DFT results

When tetragonal AsB2N (P-4m2, No. 115) is calculated with r2SCAN (remark: without LO-TO splitting), the highest optical phonon frequency at Γ is 862 cm-1.
When tetragonal AsCaNi2Si (I4mm, No. 107) is calculated with r2SCAN, the mean atomic volume is 15.6 Å³/atom.
We ran r2SCAN on orthorhombic CsI3Zn (Cmc21, No. 36) and found that its electron effective mass m* is 0.38 m0.
We ran r2SCAN on tetragonal GeNSc2Ti (P4/mmm, No. 123) (at the lattice parameters of Sc2TiSnN) and found that its calculated band gap is 0.00 eV.
When rhombohedral Cs2HgNa2Sb2 (R-3m, No. 166) is calculated with HSE06, the volumetric mass density is 3.918 g/cm³, the average nearest-neighbour interatomic distance is 3.178 Å, the lattice constant a is 5.785 Å, the unit-cell parameter c is 33.15 Å and the average distance from the Sb site to its first coordination shell is 2.656 Å.
When trigonal Al2InN3 (P-3m1, No. 164) (pressure: 6 GPa) is calculated with PBEsol, the mean atomic volume is 9.5 Å³/atom.
When CdHgSeTe (Pm) (+1.6% uniaxial strain along [001]) is calculated with r2SCAN, the strain energy per atom is 0.998 meV per atom and the uniaxial stress (tension positive) is 0.620 GPa.
When tetragonal BLiSe2 (I-42d, No. 122) is calculated with HSE06, the mean atomic volume is 17.6 Å³/atom.